Computed values

Task: estimate the transition-state theory on optB88-vdW//r²SCAN+rVV10 (no better than guessing on published processes) result for the initial uptake of MoCl5 after the inhibitor bis(dimethylamino)dimethylsilane (100 Pa; a full layer wherever it stays) on disordered RuO2 layer on Ru(0001), with 3.8 OH per nm² (a model of ruthenium's native oxide) versus amorphous SiO2 with 4.1 OH per nm² (precursor at 10 Pa) (remark: r2SCAN+rVV10 missed its lab check on sticking probabilities; first steps on ideal surfaces, not a film's selectivity; one patch of a glass that a learned potential made; the limits are for a further step that takes 1 s or no time; the slab has a lower form; this approach missed its lab check on selectivity; uptake on oxidised Ru is rough).
Answer: log₁₀ of uptake rate on oxidized Ru over SiO₂ (lower limit, 250 °C) 4.2 and log10(rox-Ru/r_SiO₂) upper bound (250 °C) 6.6